Calculated properties

| Crystal | Symmetry | System | Theory | Maximum eigenvalue of the atom's 3×3 on-site Hessian block (all other atoms frozen) [eV/Å²] | on-site force constant along the intermediate principal axis (all other atoms fixed) [eV/Å²] | on-site force constant along the softest direction (all other atoms fixed) [eV/Å²] |
|---|---|---|---|---|---|---|
| zinc-blende gallium arsenide | - | defect pair of oxygen incorporated on the arsenic sublattice and magnesium incorporated on the gallium sublattice, charge 0, Cs symmetry, atom: the defect's O, with 2 Ga and 1 Mg as neighbours | r²SCAN | 11.2 | 11.1 | 3.65 |
| 2H-molybdenum disulfide | P6₃/mmc, no. 194 | defect pair of carbon incorporated on the sulfur sublattice and carbon incorporated on the sulfur sublattice, 2H polytype, at the measured lattice, charge -2, D3h symmetry, atom: one of the defect's two C, with 1 C and 3 Mo as neighbours | r²SCAN | 20.2 | 20.1 | 14.5 |
| h-BN | P63/mmc | O on N's site next to interstitial H, at the measured lattice, charge 0, Cs symmetry, atom: the defect's O, with 3 B as neighbours | r²SCAN | 42.2 | 26.5 | 9.82 |
| HZO (HfZrO₄) | Pc, no. 7 | nitrogen incorporated on the oxygen sublattice, polar orthorhombic phase, Hf and Zr in alternate (001) planes, charge +2, at a 3-fold site of O, C1 symmetry, atom: the defect's N, with 1 O, 1 Hf and 1 Zr as neighbours | r²SCAN | 29.4 | 22.4 | 5.81 |